Crystal	Space group	Theory	Magnetic moment [μB/atom]
W23Rh48Ge	Pm	r2SCAN meta-GGA	0.00
monoclinic Ga7ScN8	Cm	HSE06 hybrid DFT	0.00